DFT results

Within r²SCAN+D3(BJ), a sheet of ZnB2C8N8 (P-3m1) (2 layers) is found to have an electron affinity χ of 4.88 eV.

Within MACE-MPA-0 (machine-learned potential), Al₂MnO₄ spinel (remark: not the ground state) is found to have a vL (polycrystal) of 8.374 km s⁻¹, a shear sound speed (polycrystalline) of 4.216 km s⁻¹ and a Debye characteristic temperature from elastic data of 648.6 K.

cubic AlN (F4̄3m) was studied in r2SCAN meta-GGA, where its incompressibility equals 210 GPa. Experimentally, AlN (wurtzite, P63mc) has a bulk modulus of 210 GPa (derived from measured elastic constants).

cubic Ga₃Mg (111) (Pm3̄m) (9.5 Å film) was studied in DFT (PBEsol) (remark: doubtful), where its surface energy σ equals 0.62 J/m2.

tetragonal AgAsCaO₄ (I4̄) was studied in DFT (PBEsol), where its softest optical mode frequency at q = 0 (negative if unstable) equals 47.53 cm⁻¹, its ⟨ε∞⟩ equals 3.116 and its n_avg (long-wavelength limit, mean over directions) equals 1.765.

Within revTPSS, tetragonal BrInO₄Sb₂ (P4/mmm) is found to have an atomic volume of 15.7 Å³ per atom.

tetragonal CoCu₃Ru₃Ti₅ (P4mm) was studied in DFT (PBEsol), where its density of states N(E) averaged over approximately EF ± 0.4 eV equals 0.927 states/eV per atom, its spin polarization near the Fermi level equals -7.28 % and its highest spin moment of any atom equals 0.541 Bohr magnetons.

Within r2SCAN meta-GGA, ZrTiPd14 (P4/mmm) is found to have a density of states N(E) averaged over approximately EF ± 0.4 eV of 0.893 states/eV per atom.